Calculated properties

Compound  Space group  Theory  Result
GaZr3N2  #194  r2SCAN meta-GGA  intraband plasma frequency Ω_p 3.0 eV; Fermi velocity v_F (rms) 0.33 ×10⁶ m/s; ħω_ln 24 meV; ħω̄_2 34 meV; λ⟨ω²⟩ 700 meV²; phonon energy at 50% of the integrated e-ph coupling strength λ 24 meV
HoNi2Si2  #139  r2SCAN meta-GGA  a-axis plasma energy 4.7 eV; ħω_p,c 6.0 eV
ScTe  P63/mmc  PBEsol+SOC  intraband plasma frequency Ω_p 2.2 eV; Fermi velocity v_F (rms) 0.28 ×10⁶ m/s; spin-summed density of states at the Fermi energy 0.58 per eV per atom; λ_ep 0.29; λ_tr 0.33; λ_tr-weighted median phonon energy 16 meV
WCoP2  #194  PBEsol+SOC  intraband plasma frequency Ω_p 4.4 eV; Fermi velocity v_F (rms) 0.45 ×10⁶ m/s; ħω_ln 21 meV; ħω̄_2 28 meV; λ⟨ω²⟩ 340 meV²; phonon energy at 50% of the integrated e-ph coupling strength λ 18 meV